[r²SCAN+SOC] Ba5CaSi12 (space group C2/m), far pair: N(E) within ~0.4 eV of EF = 0.502 states/eV per atom
[BEEF-vdW] V9Te7Se (space group P1) (remark: doubtful: the cells may differ in a second way, such as a distortion that only some of them made, so their differences needn't come from the stated change): N(E) within ~0.4 eV of EF = 0.702 states/eV per atom
[rVV10] PdTe4 (space group #2), neutral missing palladium atom (v_Pd), 30-atom simulation cell: N(E) within ~0.4 eV of EF = 0.542 states/eV per atom
[r²SCAN+SOC] GaGe2V5 (space group #15), neutral germanium-on-vanadium antisite defect (Ge_V) (6-fold site), 32-atom simulation cell: N(E) within ~0.4 eV of EF = 0.755 states/eV per atom
[r²SCAN+D3(BJ)] Pd5SnY (space group #123), substitutional scandium on the yttrium site (Sc_Y), 25% Sc substitution: N(E) within ~0.4 eV of EF = 0.201 states/eV per atom
[GGA-PBEsol] Co2Ga3 (space group #164): N(E) within ~0.4 eV of EF = 0.774 states/eV per atom, G_Hill = 75.34 GPa, E_Hill = 194.8 GPa, elastic stiffness coefficient c11 = 256.6 GPa, elastic stiffness coefficient c12 = 116.1 GPa, elastic stiffness coefficient c13 = 84.22 GPa
[MVS] ZrTi5C6 (space group C2/m), neutral Ti vacancy (site 2 of 3), 36-atom cell: N(E) within ~0.4 eV of EF = 0.233 states/eV per atom
[LDA] CGe3Sn4 (space group #8): N(E) within ~0.4 eV of EF = 0.131 states/eV per atom
[HISS] Ta3B4 (space group Immm), V substituting for Ta (12-fold site), 1 in 15: N(E) within ~0.4 eV of EF = 0.226 states/eV per atom
[HSE06] Co6Ge4ScSi2 (space group #191): N(E) within ~0.4 eV of EF = 0.254 states/eV per atom
[r²SCAN+D3(BJ)-ATM] GePd2 (space group #157): N(E) within ~0.4 eV of EF = 0.221 states/eV per atom
[r²SCAN] Al5CuNi2 (space group #160), neutral aluminum-on-nickel antisite defect (Al_Ni) (6-fold site), 32-atom simulation cell: N(E) within ~0.4 eV of EF = 0.426 states/eV per atom
[r²SCAN+D3(BJ)+SOC] güggenite (Cu2MgO3), substitutional bismuth on the copper site (Bi_Cu), 12.5% Bi substitution: N(E) within ~0.4 eV of EF = 0.371 states/eV per atom
[HSE06] Zr4Ni7PdSb4 (space group Pm), middle pair: N(E) within ~0.4 eV of EF = 0.440 states/eV per atom
[r²SCAN] GaNZr2 (space group #194), neutral missing gallium atom (v_Ga), 32-atom simulation cell: N(E) within ~0.4 eV of EF = 0.404 states/eV per atom
[r²SCAN] B2 MnPd, substitutional iron on the manganese site (Fe_Mn), 1 in every 16 substituted: N(E) within ~0.4 eV of EF = 0.524 states/eV per atom, spin polarization P close to the Fermi level = 9.68 %, highest spin moment of any atom = 4.297 μ_B
[SOGGA] AlGa2Y6 (space group #189): N(E) within ~0.4 eV of EF = 1.307 states/eV per atom
[GGA-PBEsol] B2Mn2Y (space group #139), substitutional gallium on the boron site (Ga_B), 1 in every 10 substituted: N(E) within ~0.4 eV of EF = 0.783 states/eV per atom, spin polarization P close to the Fermi level = 22.67 %, total spin magnetic moment of the cell = 11.05 μ_B, highest spin moment of any atom = 1.236 μ_B
[HSE06] Mg12Sc (space group #139), substitutional zinc on the magnesium site (Zn_Mg) (10-fold site), 2.08% Zn substitution: N(E) within ~0.4 eV of EF = 0.390 states/eV per atom
[HSE06] Ca2Pd4SnGe3 (space group P-4m2), Si substituting for Ge (4-fold site), 1 in 12: N(E) within ~0.4 eV of EF = 0.385 states/eV per atom
[optB88-vdW] C6GeSi6Sn (space group #8), neutral missing silicon atom (v_Si) (site 5 of 6), 28-atom simulation cell: N(E) within ~0.4 eV of EF = 0.039 states/eV per atom
[HSE12s] AuAg2Sn (space group I-4m2): N(E) within ~0.4 eV of EF = 0.206 states/eV per atom
[GGA-PBEsol] Sr2CuAgZn (space group Cm): N(E) within ~0.4 eV of EF = 0.567 states/eV per atom, G_Hill = 15.82 GPa, E_Hill = 41.47 GPa, ΔE_mix vs. Immm Sr2Cu2Zn and Immm Sr2Ag2Zn = 7.653 meV atom⁻¹, polycrystalline Poisson's ratio ν (Hill average) = 0.311, vL (polycrystal) = 3.213 km s⁻¹
[r²SCAN+SOC] Y25Sb5Se18Cl2 (space group P1), far pair: N(E) within ~0.4 eV of EF = 0.474 states/eV per atom
[r²SCAN] Ag3La4Pd (space group #123): N(E) within ~0.4 eV of EF = 0.918 states/eV per atom
[GGA-PBEsol] IrO2 (space group Pa-3), Ti substituting for Ir, 1 in 16: N(E) within ~0.4 eV of EF = 0.559 states/eV per atom
[r²SCAN+rVV10] AsGaIn3N3 (space group #6): N(E) within ~0.4 eV of EF = 0.080 states/eV per atom
[mBEEF] LiNi2P2 (space group I4/mmm), Al substituting for Li, 1 in 5: N(E) within ~0.4 eV of EF = 0.449 states/eV per atom
[GGA-PBEsol] AuPdSn8 (space group #13): N(E) within ~0.4 eV of EF = 0.390 states/eV per atom
[HSE06] CuFePd2 (space group #123), neutral interstitial oxygen atom (O_i), 32-atom simulation cell: N(E) within ~0.4 eV of EF = 0.332 states/eV per atom, spin polarization P close to the Fermi level = -39.69 %, total spin magnetic moment of the cell = 31.06 μ_B, highest spin moment of any atom = 3.516 μ_B
[optB88-vdW] Ti2Ni-type Hf2Rh, substitutional scandium on the hafnium site (Sc_Hf) (6-fold site), 1 in every 16 substituted: N(E) within ~0.4 eV of EF = 0.928 states/eV per atom
[HSE06] D022 Al3V, substitutional rhodium on the aluminum site (Rh_Al) (site 2 of 2), 1 in every 27 substituted: N(E) within ~0.4 eV of EF = 0.356 states/eV per atom